We ran r2SCAN with HSE06's shift on amorphous Se64Ge20S16 (remark: a learned potential made the glass) and found that its refractive index at 1550 nm is 2.373.

When amorphous Sb41Te33Ge26 is calculated with r2SCAN with HSE06's shift (remark: a learned potential made the glass), the refractive index at 1550 nm is 5.610.